DFT results

- amorphous In-Ga-Zn oxide (In:Ga:Zn = 1:4:1), Ga atom (bonded to 4 O; 3.56 Å from the defect) at an O vacancy holding one H (charge -1; as H on metal; the missing O was bonded to 3 Ga; nearest metals Ga at 1.7 Å, Ga at 1.7 Å, Ga at 1.7 Å, Ga at 3.5 Å and Ga at 3.7 Å): HSE06 on r2SCAN geometries (remark: such values missed their lab check; a learned potential made the glass; metals trap two of the electrons, and in HSE06 such forms are almost never as stable as charge +1) C_Q (e²qQ/h) of ⁷¹Ga -17.1 MHz